| formula | space group | method | volume [Å³ per atom] |
|---|---|---|---|
| FePdSbO5 | P-1 | r2SCAN+U+rVV10 | 11.3 |